First-principles data

| compound | case | theory | remark | initial-state ΔBE(Ga 1s) vs. the Ga mean in the defect-free film [eV] | initial-state contribution to the Ga 1s binding energy shift, referenced to the same atom with no defect present [eV] |
|---|---|---|---|---|---|
| amorphous InGaZnO4 of low density (4.75 g/cm³) | Ga atom (with a share of the trapped electrons; neighbours O at 1.84, 1.84 and 1.95 Å; nearest metal In at 2.68 Å; 1.63 Å from the defect) at an O vacancy (charge 0; the missing O was bonded to 1 In and 2 Ga; nearest metals In at 1.6 Å, Ga at 1.6 Å, Ga at 2.5 Å, Ga at 3.3 Å and Ga at 3.6 Å) | DFT-r2SCAN | not checked against measurements; a learned potential made the glass; includes a lasting rearrangement of the glass; with the core hole its sign may differ | -0.26 | -0.19 |